{"formula": "GaAs (100) deposited on Ba2HfS4 (001)", "xc": "r²SCAN+rVV10", "work of separation [J/m²]": 0.546, "shortest distance across [Å]": 2.38, "interface dipole [eV]": 1.91}
{"formula": "hexagonal Sc5Ge3(0001) surface", "sg": "P63/mcm, hexagonal", "xc": "DFT (r2SCAN)", "surface energy [J/m²]": 1.36}
{"formula": "NiWO4 (010) deposited on cubic C (111)", "xc": "r²SCAN+rVV10", "shortest distance across [Å]": 1.43}
{"formula": "La2O2S (0001) deposited on K2SiF6 (111)", "xc": "r²SCAN+rVV10", "work of separation [J/m²]": 0.309, "shortest distance across [Å]": 2.66, "interface dipole [eV]": 0.922}
{"formula": "F-43m BeTe(110) on I23 Bi12SiO20(110)", "xc": "r²SCAN+rVV10", "work of separation [J/m²]": 0.722, "shortest distance across [Å]": 1.49, "interface dipole [eV]": 1.17}
{"formula": "Er2O2Se (01-11)/rhombohedral InSe (0001)", "xc": "r²SCAN+rVV10 with HSE06 band edges", "remark": "4f levels left out", "valence offset (film less substrate) [eV]": 0.485, "conduction offset (film less substrate) [eV]": 2.34}
{"formula": "Cu2O (110)/RbH (110)", "xc": "r²SCAN+rVV10 with HSE06 band edges", "valence offset (film less substrate) [eV]": 1.29, "conduction offset (film less substrate) [eV]": -0.659}
{"formula": "Ti (10-10) deposited on V6Si5 (110), lattice match 2", "xc": "r²SCAN+rVV10", "work of separation [J/m²]": 4.81, "shortest distance across [Å]": 2.48, "contact potential [eV]": -1.00}
{"formula": "NiSi2 (110)–ML arsenene interface", "xc": "r²SCAN+rVV10", "unrelaxed work of separation [J/m²]": 0.624, "spacing [Å]": 2.49, "work function of the contact [eV]": 4.82, "change of vacuum level on adding the sheet [eV]": -0.518}
{"formula": "Hf-terminated SrHfO3 (010) covered by W (110)", "xc": "r²SCAN+rVV10 with HSE06 band edges", "electron barrier [eV]": 2.11}
{"formula": "BaB2O4 (11-20) deposited on SrS (100)", "xc": "r²SCAN+rVV10", "work of separation [J/m²]": 0.601, "shortest distance across [Å]": 2.36, "interface dipole [eV]": -0.741}
{"formula": "Au (100) deposited on Ba2PdF6 (100)", "xc": "r²SCAN+rVV10", "shortest distance across [Å]": 2.41, "interface dipole [eV]": 0.439}
{"formula": "CaS (100)/BaO (100), lattice match 2", "xc": "r²SCAN+rVV10 with HSE06 band edges", "valence offset (film less substrate) [eV]": -0.0648, "conduction offset (film less substrate) [eV]": 0.104}
{"formula": "Y3Ge4 (001) deposited on rhombohedral MoS2 (0001)", "xc": "r²SCAN+rVV10", "shortest distance across [Å]": 2.81, "interface dipole [eV]": -1.62}
{"formula": "P-3m1 SrMg2Sb2(0001) on Pm-3m BaZrO3(110)", "xc": "r²SCAN+rVV10 with HSE06 band edges", "valence offset (film less substrate) [eV]": 3.60, "conduction offset (film less substrate) [eV]": 0.217}
{"formula": "WSi2 (110) deposited on Sb2Te (0001), lattice match 2", "xc": "r²SCAN+rVV10", "work of separation [J/m²]": 1.76, "shortest distance across [Å]": 2.70, "contact potential [eV]": 0.0393}